Calculated properties

Within diffusion Monte Carlo on cohesion (with LDA's fixed nodes, against r²SCAN+rVV10), BaSeF [Cmce] is found to have a ΔE$_{coh}$ (DMC − DFT) of -0.18 eV atom⁻¹.

Within diffusion Monte Carlo on cohesion (with LDA's fixed nodes), TeCl [C2/m] is found to have a diffusion Monte Carlo cohesive energy of 2.20 eV atom⁻¹.

Within r²SCAN+U+rVV10, güggenite (Cu$_2$MgO$_3$) is found to have a rigidity modulus of 73 GPa and an elastic modulus of 182 GPa.

ZrNb2C2 [Immm] was studied in DFT (r2SCAN), where its enthalpy of formation equals -0.74 eV atom⁻¹.

Within the RPA on the bulk modulus (on r²SCAN's orbitals), Heusler ScPd2In [Fm-3m] is found to have a random phase approximation (RPA) bulk modulus B of 137.1 GPa.

Sr$_3$Co$_2$O$_6$ [R$\bar{3}$c] was studied in hybrid DFT (HSE06), where its enthalpy of formation equals -2.17 eV atom⁻¹.

Within AFQMC on cohesion (against r²SCAN+rVV10), RuSi$_4$P$_4$ [P1] is found to have an AFQMC correction to E$_{coh}$ of -0.04 eV atom⁻¹.

Ti$_3$Zn$_2$Ga [Cmmm] was studied in r²SCAN+rVV10, where its magnetic moment equals 0.00 μ_B/atom.

Within r²SCAN+U, orthorhombic YCrO$_3$ is found to have a K$_0$ of 207 GPa. When YCrO3 (Pnma) is measured, the bulk modulus is 208 GPa (GdFeO3-type perovskite, isothermal, from high-pressure compression).

Within DFT (r2SCAN), Sc$_5$Ir$_{19}$P$_{12}$ [P$\bar{6}$2m] is found to have an enthalpy of formation of -0.82 eV atom⁻¹.

Within DFT (r2SCAN), Mg$_2$ZnO$_3$ [Immm] is found to have a rigidity modulus of 110 GPa and an elastic modulus of 274 GPa.

Within DFT (r2SCAN), the (0001) surface of Ga2Al4O9 [P-3c1] is found to have a surface energy σ of 1.52 J m-2.

A (101) slab of L10 CoPt [P4/mmm] was studied in DFT (r2SCAN), where its surface energy σ equals 1.83 J m-2.

LiTm$_3$In$_4$ [P4/mmm] was studied in DFT (r2SCAN), where its mass per unit volume equals 8.57 g/cm^3, its energy above the convex hull of competing phases equals 11 meV/atom and its electronic density of states at the Fermi level N(E$_F$) equals 0.40 per eV per atom.

Within hybrid DFT (HSE06), Mg$_3$NiO$_4$ [Pm$\bar{3}$m] is found to have a volume per atom of 9.2 Å³/atom.

NaYPd$_6$O$_8$ [Pm$\bar{3}$] was studied in hybrid DFT (HSE06), where its theoretical energy gap equals 0.46 eV.

Y$_2$Te$_5$O$_{13}$ [P$\bar{1}$] was studied in G0W0@r²SCAN, before the exciton, where its theoretical G0W0 band gap without excitonic effects equals 4.93 eV.

Within DFT (r2SCAN), HfTa$_2$B$_6$ [P6/mmm] is found to have a K$_0$ of 295 GPa.

Within r²SCAN+rVV10, the (10-17) surface of Fe5Ge2 [R-3m] is found to have a work function φ of 4.62 eV.

half-Heusler MgPtSb [F-43m] was studied in DFT (r2SCAN), where its enthalpy of formation equals -0.79 eV atom⁻¹.

Within hybrid DFT (HSE06), CaAuSb [P63mc] is found to have a theoretical energy gap of 0.00 eV.

Fe$_6$GaSi [P4/mmm] was studied in DFT (r2SCAN), where its volume per atom equals 11.7 Å³/atom.

La$_6$MoO$_{12}$ [R$\bar{3}$] was studied in DFT (r2SCAN), where its r2SCAN full-QHA average linear CTE at 300 K equals 10.2 ×10⁻⁶ K⁻¹ and its degree of cancellation of the positive thermal expansivity contribution by negative-γ phonon modes at T = 300 K (r2SCAN meta-GGA) equals 0.00 %.

Within DFT (r2SCAN), NiAs-type ScTe [P63/mmc] is found to have a rigidity modulus of 37 GPa and an elastic modulus of 94 GPa.

Ba2P2TeO9 [P-1] was studied in r²SCAN+rVV10, where its volume per atom equals 15.1 Å³/atom.

A (101) slab of orthorhombic CaZrO$_3$ was studied in DFT (r2SCAN), where its surface energy σ equals 1.35 J m-2.

Al$_6$Ge$_5$ [R$\bar{3}$c] was studied in evGW0 from r²SCAN, where its evGW0 direct band gap equals 1.12 eV.

A (130) slab of CaNi$_3$Zn$_2$ [Cmmm] (no spin) was studied in DFT (r2SCAN), where its work function φ equals 3.94 eV.

Within DFT (r2SCAN), Y$_3$PSe$_2$ [Immm] is found to have an enthalpy of formation of -2.04 eV atom⁻¹.

Within DFT (r2SCAN), Cu8Ga [I4/mmm] is found to have a K$_0$ of 157 GPa.

Within the RPA on formation and cohesion (on r²SCAN's orbitals), YFe$_4$Ge$_2$ [P4$_2$/mnm] is found to have a RPA atomization energy per atom of 4.41 eV atom⁻¹ and a ΔE$_f$^RPA of -0.285 eV atom⁻¹.

Within DFT (r2SCAN), B2 FeBe (no spin) is found to have a volume per atom of 8.7 Å³/atom.